DFT results

AgCdGaTe3 (space group Cm); r2SCAN+rVV10; lattice contribution to the thermal conductivity along a at 300 K (Boltzmann transport, r2SCAN functional) 1.42 W/m-K; κ_lat,b (300 K, BTE, r2SCAN) 1.88 W/m-K; c-axis κ_lat at 300 K from first-principles Boltzmann transport (r²SCAN) 1.47 W/m-K; thermal-conductivity-weighted median phonon mean free path at 300 K from r2SCAN BTE calculations 41.5 nm; isotope-pure κ_ph at T = 300 K, averaged over directions (BTE, r2SCAN) 1.61 W/m-K; four-phonon contribution to the total scattering rate of heat-carrying phonons at 300 K (BTE, r2SCAN) 29.6 %
C3HfZr2 (space group P-3m1, trigonal); r2SCAN meta-GGA; ΔH_f -1.0 eV/atom
BaBi2O6 (space group P-31m); HSE06 hybrid DFT; atomic volume 17 A^3/atom
benitoite-type BaO9Si4; Boltzmann equation in the hybrid HSE06; relative weight of the Wigner coherence term in κ_lat at 300 K (BTE with the HSE06 hybrid functional) 12.09 %; mode-averaged phonon linewidth normalized by frequency at 300 K with the HSE06 hybrid functional 1.4 %